DFT results

A sheet of In2TeS was studied in PBE+D3(BJ), where its computed bandgap energy equals 1.62 eV. H4MnO2Br2 (space group C2/m) was studied in HSE06, where its computed bandgap energy equals 4.45 eV. Within r²SCAN, Nb4V2C3 (space group C2/m) is found to have a computed bandgap energy of 0.00 eV. Within HSE03, hafnon (hafnium silicate) is found to have a computed bandgap energy of 6.96 eV. As measured, HfSiO4 (amorphous) has a band gap of 6.0 eV. the In3P2As(100) surface (space group I4/mmm) (3.9 Å slab) was studied in r²SCAN, where its computed bandgap energy equals 0.00 eV. Within r²SCAN, the (11-20) surface of InAl2As3 (space group P3m1) (8.2 Å film) is found to have a computed bandgap energy of 1.53 eV. the ZrPtGe2(100) surface (space group Pmn21) (4.1 Å slab) was studied in PW91, where its computed bandgap energy equals 0.00 eV. A thin (111)-oriented layer of PdAl2 (≈14-Å-thick layer) was studied in rev-vdW-DF2, where its computed bandgap energy equals 0.00 eV.